DFT results

Crystal & Case & Method & Remark & Result \\
\hline
α-Al2O3 (0001), clean surface & etch step CCl4(g) → CCl3 (near the surface, with no covalent bond to it) + Cl (on 1 Al), where the CCl3 is held as a cation (CCl4 breaking its C-Cl bond), 1.37 nm² cell & rev-vdW-DF2//r2SCAN+rVV10 & not checked against measurements & binding energy of the reactant on the surface before reaction (negative if bound) -0.63 eV \\
clean Si(001)-(2×1) & reaction GeH4(g) → GeH3* + H* (dissociative adsorption; GeH3 goes to the Ge atom and H to the Si atom) at neighbouring atoms of two dimers in one row (bare Si and bare Ge), 2.36 nm² cell & RPBE//r2SCAN+rVV10 & not checked against measurements & pre-reaction adsorption energy, negative when bound 0.13 eV \\
α-cristobalite SiO2(101) with a surface fluorine density of 4.9 nm⁻² & etch step (*O)3SiF + CH3F(g) → (*O)2SiF2 + *OCH3 (CH3F breaking the Si-O back bond), 1.63 nm² cell & HSE06-D3(BJ)//r2SCAN+rVV10 with a CCSD(T) cluster correction & not checked against measurements & initial-state adsorption energy Ead (negative for binding) -0.24 eV; energy of the product state with respect to the non-interacting reactants 0.21 eV \\
otherwise H-covered 4H-SiC(0001) with bilayer steps & reaction C2H2(g) → C2H2* (addition to dangling bonds; one C atom bonds to the bare site) at a bare C atom at a step's edge, a neighbouring C bears H, 2.62 nm² cell & r2SCAN+rVV10 & not checked against measurements & pre-reaction adsorption energy, negative when bound -0.20 eV; overall reaction energy, from the separated reactants to the product -0.96 eV \\
m-HfO2(-111) fluorinated to 18.3 F per nm² & ligand transfer F* + GeCl4 → Cl* + GeFCl3, which hands Cl to a top Hf atom (originally bonded to 5 F and 3 O), 1.31 nm² cell & RPBE//r2SCAN+rVV10 & not checked against measurements; the starting site has a lower form; the surface is metastable, as it has a lower form & binding energy of the reactant on the surface before reaction (negative if bound) 0.34 eV; E(adsorbed products) − E(separated reactants) 1.70 eV; energy of the separated products relative to the separated reactants, in the most stable surface configuration found 0.66 eV \\
Si(100)-(2×1), with one Cl on each dimer atom & etch step Cl(g) → Cl (on its neighbour Si), with the surface's Ge-Si (the named bond) parted (the first reaction of Cl• near the Ge-Si dimer bond of (*Si)2(*SiCl)GeCl; Ge in place of the reacting Si atom), 1.18 nm² cell & rev-vdW-DF2//r2SCAN+rVV10 & not checked against measurements; without the halogen atom's spin-orbit coupling & binding energy of the reactant on the surface before reaction (negative if bound) -0.47 eV \\
2×2-reconstructed GaN(0001) surface with N adatoms and H coverage & reaction GaCl3(g) + H* → GaCl2* + HCl(g) (exchange with a surface group; the molecule's Cl atom bonds to the surface group's H atom, and the rest of the molecule stays on the surface) at a surface N adatom, 1.05 nm² cell & r2SCAN+rVV10 & not checked against measurements & pre-reaction adsorption energy, negative when bound -3.34 eV; reaction energy from separated reactants to separated products 0.44 eV; reaction energy excluding product desorption (separated reactants to adsorbed products) -0.04 eV; energy of desorption of the gaseous product 0.48 eV \\
clean anatase TiO2(101) & etch step HBr(g) → Br (on 1 Ti) + H (on 1 O) (HBr splitting its H-Br bond, starting over Ti and O), 1.16 nm² cell & ωB97M-V//r2SCAN+rVV10 & not checked against measurements & binding energy of the reactant on the surface before reaction (negative if bound) -0.44 eV; reaction energy ΔEr from the isolated reactants to the product -1.07 eV \\
H-covered InP(001)-2×2 & reaction SiH4(g) + H* → SiH3* + H2(g) (exchange with a surface group; the molecule's H atom bonds to the surface group's H atom, and the rest of the molecule stays on the surface) at a surface P atom, one H on each dimer, 1.39 nm² cell & rev-vdW-DF2//r2SCAN+rVV10 & not checked against measurements & pre-reaction adsorption energy, negative when bound -0.26 eV; reaction energy from separated reactants to separated products 0.22 eV; reaction energy excluding product desorption (separated reactants to adsorbed products) 0.18 eV; energy of desorption of the gaseous product 0.04 eV \\
m-ZrO2(-111) fluorinated to 18.0 F per nm² & ligand transfer F* + BCl3 → Cl* + BFCl2, which hands Cl to a top Zr atom (originally bonded to 5 F and 3 O; already with 2 Cl in place of as many F), 1.33 nm² cell & HSE06-D3(BJ)//r2SCAN+rVV10 & not checked against measurements; the starting surface has a lower form; the surface is metastable, as it has a lower form & binding energy of the reactant on the surface before reaction (negative if bound) -0.58 eV \\
bare Ge(111)-(2×2) surface with adatoms & reaction SiH2Cl2(g) → SiH2Cl* + Cl* (dissociative adsorption; SiH2Cl goes to the Ge rest atom and Cl to the Ge adatom) at an adatom and the nearest rest atom (bare Ge and bare Ge), 1.66 nm² cell & HSE06-D3(BJ)//r2SCAN+rVV10 & not checked against measurements & pre-reaction adsorption energy, negative when bound -0.56 eV; overall reaction energy, from the separated reactants to the product -1.28 eV \\
ScF3(100) at its fivefold site & ligand transfer F* + BCl3 → Cl* + BFCl2, which hands Cl to a top Sc atom (originally bonded to 5 F), 1.62 nm² cell & r2SCAN+rVV10 & not checked against measurements & binding energy of the reactant on the surface before reaction (negative if bound) -1.27 eV; reaction energy from the separated reactants to the separated products -0.56 eV; E(adsorbed products) − E(separated reactants) -1.86 eV; ΔE_des of the gaseous product 1.30 eV \\
β-Si3N4(0001) substrate with reactive-site densities of 6.0 NH2/nm² and 6.0 NH/nm² & reaction N-SiCl3* + N2H4 → N-SiCl2(NHNH2)* + HCl (co-reactant's ligand exchange; following N-H* + SiCl4 → N-SiCl3* + HCl; the grafted Si is bonded to one NH of the surface), 1.50 nm² cell & RPBE//r2SCAN+rVV10 & not checked against measurements & pre-reaction adsorption energy, negative when bound 0.14 eV; energy of the separated products relative to the separated reactants, at the best site found 0.42 eV \\
hydrogen-passivated silicon (001) 2×1 surface having SB steps with rebonded edge atoms & reaction Cl(g) + H* → HCl(g) (abstraction by a radical) at a surface Si atom that is rebonded to a step, 4.73 nm² cell & r2SCAN+rVV10 & not checked against measurements; an electron probably moves on adsorption; the surface has already gained unpaired spins & pre-reaction adsorption energy, negative when bound -1.89 eV \\
otherwise H-covered Si(001)-2×1, with one Ga atom in the nearest like top site that isn't bonded to the site & reaction Si2H6(g) → SiH3* + SiH3* (dissociative adsorption) at the two atoms of one dimer (bare Si and bare Si), no H on Ga, 2.36 nm² cell & r2SCAN+rVV10 & not checked against measurements & pre-reaction adsorption energy, negative when bound -0.57 eV; overall reaction energy, from the separated reactants to the product -2.70 eV \\